Calculated properties

| Crystal | Symmetry | Theory | Result |
|---|---|---|---|
| thallium lanthanum telluride (TlLaTe2) | No. 166 | r²SCAN+rVV10 | lowest zone-centre optical mode frequency 45 cm-1; highest phonon frequency 158 cm-1 |
| lithium barium fluoride (LiBaF3) | No. 221 | r²SCAN+rVV10 | lowest zone-centre optical mode frequency 148 cm-1; highest Γ-point phonon frequency including LO–TO splitting 511 cm-1 |
| IrBr3 | R-3 | r²SCAN+rVV10 | lowest zone-centre optical mode frequency 86 cm-1; highest Γ-point phonon frequency including LO–TO splitting 229 cm-1; minimum eigenvalue of the static dielectric tensor 4.56 |
| hafnium carbodiimide (Hf(CN2)2) | No. 58 | r²SCAN+rVV10 | lowest zone-centre optical mode frequency 35 cm-1; highest Γ-point phonon frequency including LO–TO splitting 2317 cm-1 |
| Ba2CaBr6 | P-62m | r²SCAN+rVV10 | lowest zone-centre optical mode frequency 63 cm-1; highest Γ-point phonon frequency including LO–TO splitting 200 cm-1; mean polar phonon frequency 91 cm-1 |
| K3LiAu2P2 | C2/m | r²SCAN+rVV10 | lowest zone-centre optical mode frequency 48 cm-1; highest Γ-point phonon frequency including LO–TO splitting 528 cm-1 |
| elpasolite (dipotassium sodium hexafluoroaluminate) | - | r²SCAN+rVV10 | lowest zone-centre optical mode frequency 68 cm-1; highest Γ-point phonon frequency including LO–TO splitting 675 cm-1 |
| K4Sr2As2O | I4/mmm | r²SCAN+rVV10 | lowest zone-centre optical mode frequency 70 cm-1; highest Γ-point phonon frequency including LO–TO splitting 397 cm-1; mean polar phonon frequency 105 cm-1 |
| potassium magnesium tin iodide (K2MgSnI6) | No. 149 | r²SCAN+rVV10 | lowest zone-centre optical mode frequency 33 cm-1; highest Γ-point phonon frequency including LO–TO splitting 208 cm-1 |
| sodium aluminium diphosphate (NaAlP2O7) | No. 14 | r²SCAN+rVV10 | lowest zone-centre optical mode frequency 14 cm-1; highest Γ-point phonon frequency including LO–TO splitting 1327 cm-1 |
| ordered Ga0.5Al0.5As | No. 156 | r²SCAN+rVV10 | lowest zone-centre optical mode frequency 44 cm-1; highest Γ-point phonon frequency including LO–TO splitting 397 cm-1 |
| sodium aluminum fluoride (Na3AlF6) | No. 146 | r²SCAN+rVV10 | lowest zone-centre optical mode frequency 96 cm-1; highest Γ-point phonon frequency including LO–TO splitting 683 cm-1 |
| Cs2ZnGeCl6 | No. 160 | r²SCAN+rVV10 | lowest zone-centre optical mode frequency -28 cm-1; highest Γ-point phonon frequency including LO–TO splitting 374 cm-1 |
| chalcopyrite cadmium germanium phosphide | No. 122 | r²SCAN+rVV10 | lowest zone-centre optical mode frequency 63 cm-1; highest Γ-point phonon frequency including LO–TO splitting 398 cm-1; mean polar phonon frequency 258 cm-1 |
| LiAgGe2Te3 | R3m | r²SCAN+rVV10 | lowest zone-centre optical mode frequency -57 cm-1; highest Γ-point phonon frequency including LO–TO splitting 317 cm-1 |
| silver metaphosphate (AgPO3) | No. 14 | r²SCAN+rVV10 | lowest zone-centre optical mode frequency 36 cm-1; highest Γ-point phonon frequency including LO–TO splitting 1280 cm-1; minimum eigenvalue of the static dielectric tensor 5.56 |
| BeF2 | I-43m | r²SCAN+rVV10 | lowest zone-centre optical mode frequency 68 cm-1; highest Γ-point phonon frequency including LO–TO splitting 963 cm-1 |
| LiScS2 | P-3m1 | r²SCAN+rVV10 | lowest zone-centre optical mode frequency 159 cm-1; highest Γ-point phonon frequency including LO–TO splitting 443 cm-1 |
| Cs2PdI2Br4 | No. 139 | r²SCAN+rVV10 | lowest zone-centre optical mode frequency 29 cm-1; frequency of the highest optical mode at q = 0 neglecting LO–TO splitting 254 cm-1 |
| Y2C2I | No. 12 | r²SCAN+rVV10 | lowest zone-centre optical mode frequency 35 cm-1; frequency of the highest optical mode at q = 0 neglecting LO–TO splitting 1347 cm-1 |
| magnesium indium selenide (MgIn2Se4) | No. 82 | r²SCAN+rVV10 | lowest zone-centre optical mode frequency 67 cm-1; highest Γ-point phonon frequency including LO–TO splitting 311 cm-1 |
| Na2AuSb | Cmcm | r²SCAN+rVV10 | lowest zone-centre optical mode frequency 42 cm-1; highest Γ-point phonon frequency including LO–TO splitting 211 cm-1; mean polar phonon frequency 100 cm-1 |
| potassium germanium iodide (KGeI3) | No. 62 | r²SCAN+rVV10 | lowest zone-centre optical mode frequency 17 cm-1; highest Γ-point phonon frequency including LO–TO splitting 176 cm-1; mean polar phonon frequency 32 cm-1 |
| Ba-Be-Pb compound BaBePb3 | No. 221 | DFT (r2SCAN) | lowest zone-centre optical mode frequency -58 cm-1; frequency of the highest optical mode at q = 0 neglecting LO–TO splitting 307 cm-1 |